Calculated properties

compound & system & functional & remark & initial-state O 1s binding-energy shift (relative to its element's mean in the defect-free film) [eV] & initial-state O 1s binding-energy shift (relative to the same atom without the defect) [eV] \\
\hline
a-In-Zn-O (cation ratio In:Zn = 1:2) & O atom (neighbours Zn at 2.00 Å (which has 4 O), Zn at 2.01 Å (4 O), Zn at 2.06 Å (4 O), In at 2.06 Å (4 O); 2.26 Å from the defect) at an O vacancy (charge +2; the missing O was bonded to 2 In and 2 Zn; nearest metals Zn at 2.2 Å, In at 2.5 Å, In at 2.6 Å, Zn at 2.7 Å and Zn at 3.1 Å) & r²SCAN & not checked against measurements; a learned potential made the glass; without the cell's charged background, about 0.2 eV higher per unit of positive charge; with the core hole its sign may differ & 0.58 & 1.10 \\
a-In-Ga-O (cation ratio In:Ga = 3:1) & O atom (bonded to 2 In and 1 Ga; 2.86 Å from the defect) at an O vacancy (charge 0; the missing O was bonded to 4 In; nearest metals In at 1.7 Å, In at 2.3 Å, In at 2.6 Å, In at 2.7 Å and Ga at 2.9 Å) & r²SCAN & not checked against measurements; a learned potential made the glass; it may ionize in a larger cell; with the core hole its sign may differ & 0.40 & 0.13 \\
amorphous In-Zn oxide (In:Zn = 1:3) & O atom (bonded to 2 In and 2 Zn; to 2 In and 1 Zn without the defect; 2.69 Å from the defect) at an O vacancy holding two H (charge +2; as one H on metal and a hydroxyl; the missing O was bonded to 3 In and 1 Zn; nearest metals Zn at 1.7 Å, In at 2.0 Å, In at 2.6 Å, In at 3.0 Å and In at 3.6 Å) & r²SCAN & not checked against measurements; a learned potential made the glass; without the cell's charged background, about 0.2 eV higher per unit of positive charge; with the core hole its sign may differ & -0.14 & 0.31 \\
amorphous In-Ga-Zn oxide (In:Ga:Zn = 3:1:2) & O atom (bonded to 3 In and 1 Zn; 3.34 Å from the defect) at an O vacancy with one H 3.6 Å away (charge -1; as H on metal; the missing O was bonded to 3 In and 1 Ga; the metals nearest to the vacant site are Zn at 1.5 Å, Ga at 1.6 Å, In at 2.5 Å, Zn at 2.8 Å and Zn at 3.5 Å) & r²SCAN & not checked against measurements; a learned potential made the glass; it may ionize in a larger cell; metals trap two of the electrons, and in HSE06 such forms are almost never as stable as charge +1; without the cell's charged background, about 0.2 eV higher per unit of positive charge; with the core hole its sign may differ & -0.04 & -0.26 \\
amorphous In-Ga oxide (In:Ga = 2:1) & O atom (bonded to 3 Ga; 2.78 Å from the defect) at an O vacancy holding one H (charge +1; as H on metal; the missing O was bonded to 2 In and 2 Ga; nearest metals Ga at 1.8 Å, Ga at 2.6 Å, In at 2.7 Å, Ga at 3.5 Å and Ga at 3.5 Å) & r²SCAN & not checked against measurements; a learned potential made the glass; includes a lasting rearrangement of the glass; without the cell's charged background, about 0.2 eV higher per unit of positive charge; with the core hole its sign may differ & 0.72 & -0.17 \\
a-In-Ga-O (cation ratio In:Ga = 1:5) & O atom (bonded to 3 Ga; 2.99 Å from the defect) at an O vacancy (charge +2; the missing O was bonded to 4 Ga; nearest metals Ga at 2.1 Å, Ga at 2.3 Å, Ga at 2.4 Å, Ga at 2.7 Å and Ga at 3.1 Å) & r²SCAN & not checked against measurements; a learned potential made the glass; includes a lasting rearrangement of the glass; without the cell's charged background, about 0.2 eV higher per unit of positive charge; with the core hole its sign may differ & 0.87 & 0.34 \\
a-Ga-Zn-O (cation ratio Ga:Zn = 5:1) & O atom (bonded to 3 Ga; 3.94 Å from the defect) at interstitial H (charge -1; as a hydroxyl; nearest metals Zn at 2.5 Å, Ga at 2.5 Å, Zn at 2.6 Å, Ga at 2.8 Å and Ga at 3.0 Å) & r²SCAN & not checked against measurements; a learned potential made the glass; metals trap two of the electrons; without the cell's charged background, about 0.2 eV higher per unit of positive charge; with the core hole its sign may differ & -0.20 & -0.06 \\
amorphous indium gallium zinc oxide with an atomic ratio of In:Ga:Zn = 1:3:6 & O atom (bonded to 4 Zn; 3.64 Å from the defect) at an O vacancy holding one H (charge +1; as H on metal; the missing O was bonded to 1 Ga and 3 Zn; nearest metals Zn at 1.6 Å, Ga at 2.3 Å, Zn at 2.5 Å, Ga at 3.0 Å and Zn at 3.2 Å) & r²SCAN & not checked against measurements; a learned potential made the glass; without the cell's charged background, about 0.2 eV higher per unit of positive charge; with the core hole its sign may differ & 0.22 & -0.05 \\
amorphous indium gallium zinc oxide with an atomic ratio of In:Ga:Zn = 4:1:1 & O atom (bonded to 1 In, 1 Ga and 2 Zn; 2.76 Å from the defect) at an O vacancy holding one H (charge -1; as H on metal; the missing O was bonded to 2 In, 1 Ga and 1 Zn; nearest metals In at 1.7 Å, Ga at 1.8 Å, Zn at 2.3 Å, In at 2.5 Å and Zn at 3.8 Å) & r²SCAN & not checked against measurements; a learned potential made the glass; metals trap two of the electrons, and in HSE06 such forms are almost never as stable as charge +1; without the cell's charged background, about 0.2 eV higher per unit of positive charge; with the core hole its sign may differ & 0.17 & -0.09 \\
amorphous indium gallium zinc oxide with an atomic ratio of In:Ga:Zn = 3:2:1 & O atom (neighbours In at 2.02 Å (which has 5 O), In at 2.13 Å (6 O), In at 2.16 Å (5 O), In at 2.51 Å (5 O); 2.73 Å from the defect) at an O vacancy holding one H (charge +1; as H on metal; the missing O was bonded to 2 In, 1 Ga and 1 Zn; nearest metals Ga at 1.8 Å, Zn at 2.1 Å, In at 2.2 Å, In at 2.5 Å and In at 3.4 Å) & r²SCAN & not checked against measurements; a learned potential made the glass; without the cell's charged background, about 0.2 eV higher per unit of positive charge; with the core hole its sign may differ & 0.60 & 0.64 \\
amorphous indium gallium zinc oxide with an atomic ratio of In:Ga:Zn = 1:4:1 & O atom (of a hydroxyl; neighbours Ga at 1.94 Å (which has 5 O), Ga at 1.95 Å (5 O); H at 0.969 Å; 0.97 Å from the defect) at interstitial H (charge +1; as a hydroxyl; nearest metals Ga at 2.5 Å, Ga at 2.6 Å, Ga at 2.6 Å, Ga at 3.1 Å and Ga at 3.2 Å) & r²SCAN & not checked against measurements; a learned potential made the glass; without the cell's charged background, about 0.2 eV higher per unit of positive charge; with the core hole its sign may differ & 0.29 & 0.68 \\
amorphous indium gallium zinc oxide with an atomic ratio of In:Ga:Zn = 5:1:3 & O atom (bonded to 3 In and 1 Zn; 3.97 Å from the defect) at an O vacancy holding two H (charge 0; as two H on metals; the missing O was bonded to 2 In, 1 Ga and 1 Zn; nearest metals Zn at 2.1 Å, Ga at 2.1 Å, In at 2.2 Å, In at 2.3 Å and In at 3.4 Å) & r²SCAN & not checked against measurements; a learned potential made the glass; with the core hole its sign may differ & -0.17 & -0.01 \\
amorphous indium gallium zinc oxide with an atomic ratio of In:Ga:Zn = 1:1:4 & O atom (bonded to 1 Ga and 3 Zn; 2.81 Å from the defect) at an O vacancy with one H 2.9 Å away (charge -1; as H on metal; the missing O was bonded to 4 Zn; the metals nearest to the vacant site are Zn at 1.1 Å, Zn at 1.6 Å, Zn at 2.2 Å, Zn at 3.2 Å and Zn at 3.3 Å) & r²SCAN & not checked against measurements; a learned potential made the glass; metals trap two of the electrons, and in HSE06 such forms are almost never as stable as charge +1; includes a lasting rearrangement of the glass; without the cell's charged background, about 0.2 eV higher per unit of positive charge; with the core hole its sign may differ & 0.20 & 0.14 \\
a-In-Ga-O (cation ratio In:Ga = 1:1) & O atom (bonded to 2 In and 1 Ga; 3.79 Å from the defect) at an O vacancy with one H 2.1 Å away (charge -1; as H on metal; the missing O was bonded to 1 In and 2 Ga; the metals nearest to the vacant site are Ga at 1.4 Å, In at 1.7 Å, Ga at 2.5 Å, Ga at 3.4 Å and Ga at 3.4 Å) & r²SCAN & not checked against measurements; a learned potential made the glass; the structure isn't a minimum in HSE06; metals trap two of the electrons, and in HSE06 such forms are almost never as stable as charge +1; without the cell's charged background, about 0.2 eV higher per unit of positive charge; with the core hole its sign may differ & -0.65 & -0.10 \\
amorphous form of Ga$_{2}$O$_{3}$ & O atom (bonded to 2 Ga; to 3 Ga without the defect; 3.11 Å from the defect) at an O vacancy (charge +2; the missing O was bonded to 2 Ga; nearest metals Ga at 2.5 Å, Ga at 2.9 Å, Ga at 3.2 Å, Ga at 3.4 Å and Ga at 3.6 Å) & r²SCAN & not checked against measurements; a learned potential made the glass; includes a lasting rearrangement of the glass; without the cell's charged background, about 0.2 eV higher per unit of positive charge; with the core hole its sign may differ & -0.50 & -0.54 \\
amorphous In-Ga-Zn oxide (In:Ga:Zn = 2:3:1) & O atom (bonded to 2 In and 2 Ga; 3.81 Å from the defect) at interstitial H (charge -1; as a hydroxyl; nearest metals Ga at 2.3 Å, Ga at 2.3 Å, Ga at 2.7 Å, In at 2.8 Å and In at 2.9 Å) & r²SCAN & not checked against measurements; a learned potential made the glass; metals trap two of the electrons, and in HSE06 such forms are almost never as stable as charge +1; without the cell's charged background, about 0.2 eV higher per unit of positive charge; with the core hole its sign may differ & 0.00 & 0.46 \\